Calculated properties

According to r2SCAN+rVV10, Y2GeSiO7 (Cm) has a heat of formation of -3.21 eV atom⁻¹.